First-principles data

SnPb2SSe2 in P-3m1 by HSE06 hybrid DFT (remark: doubtful) → mean electron effective mass 0.13 electron masses
Sn4In2NiSc2 (100) surface in Cmmm, 6.3 Å film by HISS → density of states within about 0.2 eV of the Fermi level 0.485 states/eV per atom
Co6BaAs4 (101) surface in I4/mmm, 7.4 Å film by SevenNet-0 (machine-learned potential) → surface energy 1.14 J/m²
K2CdN12 in C2/m by DFT (PBEsol) → computed widest gap near the Fermi level 3.046 eV, computed gap between filled and empty levels 3.046 eV
Ge3SSeTe in P1, neutral antisite tellurium on the selenium sublattice (Te_Se) (3-fold site), 36-atom cell, from the pure elements by r2SCAN meta-GGA → formation energy 0.33 eV
HfZrNb2N4 in P-6m2, neutral Hf vacancy, 32-atom cell by MGGAC → density of states within about 0.4 eV of the Fermi level 0.299 states/eV per atom
Hf6CN2 (11-20) surface in P-31m, 11.1 Å film by DFT (PBEsol) → density of states within about 0.2 eV of the Fermi level 0.929 states/eV per atom
NaK2Cs3P3H3 in R3 by r2SCAN meta-GGA → mean electron effective mass 0.37 electron masses
Pd2ZrLaSb2 in P-3m1 by PET-OMat-S (machine-learned potential) → lowest optical phonon at the zone centre (negative if imaginary) 55.73 cm⁻¹
Hf3Se2 in I4/mmm, atomically thin sheet, 3 layers by HSE06+D3(BJ) → computed band gap 0.00 eV
Zr4HfCN4 (010) surface in Imm2, 6.8 Å film by r2SCAN meta-GGA → mean distance to the nearest neighbour 2.227 Å, distance between the film's outermost nuclei 4.748 Å, shortest distance between two atoms 2.136 Å
Hf4Ru5Sn in P4/mmm by HSE06 hybrid DFT (remark: doubtful: it includes the strain energy of another functional's geometry) → formation energy -0.89 eV per atom